## GaPdV6 [Pm-3]
MACE-MPA-0 (machine-learned potential) results
isotropic shear modulus μ (Hill approximation): 47.49 GPa
E_Hill: 127.7 GPa
C11: 196.7 GPa
C12: 107.5 GPa
C44: 49.53 GPa
ν_VRH: 0.345

## Au3Ti [Pm-3m]
MACE-MPA-0 (machine-learned potential) results
isotropic shear modulus μ (Hill approximation): 22.15 GPa
E_Hill: 62.95 GPa
C11: 149.8 GPa
C12: 124.3 GPa
C44: 32.03 GPa
ν_VRH: 0.421

## In3AuNd [I4mm]
PET-OMat-S (machine-learned potential) results
isotropic shear modulus μ (Hill approximation): 10.92 GPa
E_Hill: 31.07 GPa
C11: 82.53 GPa
C12: 55.72 GPa
C13: 54.48 GPa
C33: 112.7 GPa

## WCoPb2O6 [C2/m]
CHGNet 0.3.0 (machine-learned potential) results
isotropic shear modulus μ (Hill approximation): 23.09 GPa
E_Hill: 65.04 GPa
ν_VRH: 0.409
polycrystalline longitudinal sound velocity: 3.986 km s⁻¹
aggregate shear-wave velocity VS: 1.566 km s⁻¹
θD from elastic constants: 223.1 K